How well do first-principles methods describe Bi3InSn2Se8 (C2/m)?

Density: calculated: r²SCAN+rVV10 6.76 g/cm³ | expt.: 6.954 g/cm³ (monoclinic, calculated from X-ray cell)